[BF(OH)$_2$](aq), trigonal planar, singlet
functional: B3LYP-D4/C-PCM with no outer waters
bond length d(B-F): 1.351 Å
length of the B–O(H) bond: 1.356 Å

aqueous [BOF$_2$(OH)]²⁻ ion, tetrahedral geometry, singlet state
functional: B3LYP-D4/C-PCM with no outer waters
bond length d(B-F): 1.515 Å
B–O bond length for the oxo ligand: 1.363 Å
length of the B–O(H) bond: 1.492 Å